ZB GaAs, Pt-on-Ga substitution, charge 0, spin 3/2, about Td symmetry, nucleus: Ga with 4 As at 2.45 Å, 6.94 Å from the atom with the most spin, mean of 12 alike; r2SCAN on HSE06 geometries (remark: the ground state is unsure; the isotropic part lacks core polarization; in a test radical the isotropic part was over 25% off the all-electron value); A_iso(⁶⁹Ga) -2.34 MHz; Ga-69 dipolar hyperfine constant A_dip (A∥ = A_iso + 2A_dip) 0.07 MHz
3C-GaP, Re-on-Ga substitution, net spin 1 μB at charge +1 and 0 μB at charge 0; HSE (remark: such values missed their lab check); free-to-bound emission linewidth at 0 K (electron capture in charge state +1) 0.13 eV; photoluminescence linewidth at 0 K for recombination of a valence-band hole with the defect in charge state 0 0.12 eV
bare β-Ga2O3 (010) surface, surface Ga atom (bonded to 3 O, and to Cl of the adsorbate; 0.2 Å below the adsorbate-free surface's top heavy atom) beside intact adsorbed SiMe3Cl, coverage 0.73 per nm²; PBEsol ΔSCF on r2SCAN+rVV10 geometries (remark: its lab check passed, but had no case like this; the surface is metastable, as it has a lower form; at best metastable, as a reacted form is lower); gallium 2p3/2 core-electron binding energy shift (ΔCEBE) from the same level in the substrate 0.25 eV
Q³ α-cristobalite SiO2(101) surface (4.9 SiOH nm⁻²), band of the bend of OH bonded to Si (mixed with the Si-O stretch of OH bonded to Si; the lower in wavenumber of 2 such; one mode per cell) at the reacting site before the step O-HfCl3* + iPrOH → O-HfCl2(OiPr)* + HCl (earlier: HfCl4 binds at O-H and loses Cl as HCl), 1.6 nm² cell; rev-vdW-DF2 (remark: such values missed their lab check in r2SCAN+rVV10); harm. freq. 858 cm^-1
aqueous conversion of [Ti(C2O4)3]²⁻ (distorted octahedral, singlet, ligand bound by 6 carboxyl O) to [Ti(C2O4)3(H2O)]²⁻ (capped octahedral, singlet, ligand bound by 6 carboxyl O), balanced by liquid water; ligand, in any protonation state: oxalate; PBE0-D3(BJ)/SMD//B3LYP-D4 with no outer waters (remark: not checked against measurements); standard Gibbs energy change (ΔG°, 25 °C) 37.3 kJ mol⁻¹
Al2O3 on the As-terminated (001) face of In0.5Ga0.5As, O atom (bonded to 3 Al at 1.84 to 1.89 Å; 2.5 Å from the defect's centre; 3.4 Å into the amorphous Al2O3 from the interface) at an O vacancy (charge 0; 1.0 Å into the amorphous Al2O3 from the interface) in a stack; r2SCAN ΔSCF on HSE06 geometries (remark: atoms' shifts narrowly missed their lab check; one small model of the interface; the alloy is an ordered stand-in; includes a wider rearrangement of the stack); core-level shift (CLS) of O 1s from its mean binding energy inside the pristine (defect-free) amorphous Al2O3 0.29 eV
amorphous In-Zn-O with In:Zn = 2:1, O atom (bonded to 2 In and 1 Zn; 2.88 Å from the defect) at interstitial H (charge -1; as a hydroxyl; nearest metals In at 2.4 Å, In at 2.6 Å, Zn at 2.7 Å, Zn at 2.7 Å and In at 2.8 Å); HSE06 on r2SCAN geometries (remark: such values missed their lab check; a learned potential made the glass; it may ionize in a larger cell; metals trap two of the electrons, and in HSE06 such forms are almost never as stable as charge +1); ¹⁷O QCC (C_Q) 3.75 MHz
near-interface C_O plus H in an a-HfO2/a-In3GaZn2O8 stack, 0.5 Å into the amorphous In3GaZn2O8 from interface 1; HSE (remark: one site in one model; one charge is only metastable; the glass itself may hold the carrier; the passivant doesn't stay bonded at the defect; includes a wider rearrangement of the stack; this method missed its lab check); E(+5/+4) − EV, with EV of amorphous In3GaZn2O8 2.66 eV; E(+3/-1) − EV, with EV of amorphous In3GaZn2O8 2.46 eV
cubic OsAl in Pm-3m, freestanding (111) thin film (t = 3.03 nm), 35 atomic layers, both faces Al-terminated, 300 K, current along [10-1], by projection on atomic spheres; r²SCAN; layer-resolved ballistic conductance fraction (layer 7 from the top, Al plane) 0.1 %; layer-resolved ballistic conductance fraction (layer 8 from the top, Os plane) 5.3 %; layer-resolved ballistic conductance fraction (layer 9 from the top, Al plane) 0.1 %; layer-resolved ballistic conductance fraction (layer 10 from the top, Os plane) 5.4 %; layer-resolved ballistic conductance fraction (layer 11 from the top, Al plane) 0.2 %; layer-resolved ballistic conductance fraction (layer 12 from the top, Os plane) 5.9 %
additional S atom in a-Ti42Si8N50, mean over cells, at the highest saddle of the easiest endless path; r²SCAN (remark: a learned potential made the glass); first-neighbour distance of S 2.19 Å; number of nearest neighbours of S 5
Si–O bond scission in aqueous Si(OSiH3)3-OH, a molecular model of SiO2, by H2O with the aid of H2SO4, 3 further explicit waters, etchant at 1 mol/L, its parts already together, associative path; LC-ωPBE-D3(BJ)/SMD//B3LYP-D4 (remark: this method missed its lab check; the change with temperature is unreliable); log10 of the Eyring rate constant per bond (s⁻¹) at 80 °C and 1 M preassociated etchant 0.5; log10 of the Eyring rate constant per bond (s⁻¹) at 160 °C and 1 M preassociated etchant 1.0
hexagonal WC in P-6m2, WC-type structure, under a constant hydrostatic pressure of 4 GPa, in tension along [2-1-10], other stresses relaxed, stress and strain counted from the hydrostatic state; GGA-PBEsol; true stress σ at a tensile strain of 15% 59.9 GPa; true stress σ at a tensile strain of 17.5% 64.2 GPa; true stress σ at a tensile strain of 20% 67.0 GPa; true stress σ at a tensile strain of 22.5% 67.9 GPa; true stress σ at a tensile strain of 23.8% 67.8 GPa; true stress σ at a tensile strain of 25% 67.1 GPa
m-HfO2, Nb–Y complex (Nb_{Hf}–Y_{Hf}), in its lowest form at each charge; HSE (remark: the supercell may bias an open shell's anisotropy; its two charges lie on unlike sites or axes; not checked against measurements); ε(0/-1) − E_VBM at ΔV/V = -1.5% (hydrostatic) 4.072 eV; ε(0/-1) − E_VBM at ΔV/V = +1.5% (hydrostatic) 3.984 eV; thermodynamic transition level ε(0/-1) relative to the valence band maximum under -2% biaxial strain in the (001) plane 4.206 eV; thermodynamic transition level ε(0/-1) relative to the valence band maximum under +2% biaxial strain in the (001) plane 3.884 eV; defect level E(0/-1) − Ev, uniaxially stressed along [100] to -1% strain 4.074 eV; defect level E(0/-1) − Ev, uniaxially stressed along [100] to +1% strain 3.962 eV
reaction Ru(CH2CHCHCH2)(CO)3(g) + 3/8 (CH3)3CNH2(g) → Ru(s) + 11/8 CH2CHCHCH2(g) + 3/8 CH3CCH(g) + 3/2 CO2(g) + 3/8 HCN(g); ωB97M(2) with measured sublimation enthalpies (remark: the same calculation in ωB97M-V missed its lab check); ΔH(298 K) of reaction 1.75 eV
MgZn3Se4 in P-43m, Pt on Zn's site, an ordered alloy; r2SCAN with HSE06 band edges (remark: spin-orbit coupling matters here, and is left out; less sure for a partly filled d or f shell; the host's gap may be too narrow); (+/0) defect level above the top of the valence band 0.82 eV; (+/0) defect level below the bottom of the conduction band 1.82 eV; (0/-) defect level above the top of the valence band 1.65 eV; (0/-) defect level below the bottom of the conduction band 0.99 eV
cubic RuSi in Pm-3m, Ir diffusion via vacancies, on Si's site, paired with a vacancy of Si; RPBE on r2SCAN geometries (remark: the same calculation in r2SCAN missed its lab check; an upper bound); Ea for diffusion at constant cv 1.52 eV